Simulation summary

Mo3TiS6Te2 (space group P3m1), +1.6% isotropic strain within the (0001) plane by r2SCAN+D3(BJ) -> D(E) averaged from about 0.4 eV below to about 0.4 eV above EF 0.230 states/eV per atom, strain energy per atom 6.649 meV/atom, avg. in-plane stress (+ = tension) 3.439 GPa
W5Mo4 (space group C2/m), -2% isotropic strain within the (001) plane by r²SCAN -> D(E) averaged from about 0.2 eV below to about 0.2 eV above EF 0.471 states/eV per atom, strain energy per atom 23.35 meV/atom, avg. in-plane stress (+ = tension) -11.85 GPa